Computed values

rev-vdW-DF2//r²SCAN+rVV10 predicts that the reaction H2 → H* + H* (opening one of the surface's Si-Si bonds) on H-terminated Si(100)-(2×1), one H per surface dimer atom (surface cell area 1.18 nm²) (remark: r2SCAN+rVV10 missed its lab check on barriers) has an activation barrier from the adsorbed state of 2.47 eV and an ETS − E(separated reactants) of 2.42 eV.
HSE06-D3(BJ)//r²SCAN+rVV10 predicts that the etch step (*N)2(*NH)SiF + H2O(g) → (*N)2SiF(OH)···*NH2 (H2O adding across the Si-N back bond (to *NH); biaxially strained by +4%) on β-Si3N4(0001) (NH2: 6.0 nm⁻², NH: 6.0 nm⁻²) (cell area 1.62 nm²) (remark: r2SCAN+rVV10 missed its lab check on barriers) has an activation energy from the adsorbed state of 1.56 eV, a relative TS energy (separated reactants = 0) of 1.15 eV and a reverse barrier of 0.61 eV.